First-principles data

At the rev-vdW-DF2 level, an ordered monolayer of the phosphonic acid C7H9O3P (R-PO(OH)2 → RPO3H* + ½ H2, R = benzyl) on Au(111) (clean surface) (3.92 molecules/nm², 2 per cell) (remark: this kind of calculation missed its lab check; such tilts were far too large; without the herringbone reconstruction) shows a mean tilt of the tails from the surface normal of 49 degrees.